Sc2TiN3 in Immm / r²SCAN / bulk modulus K 239 GPa
inverse trirutile Cr2WO6 in P4_2/mnm / r2SCAN+U / bulk modulus K 233 GPa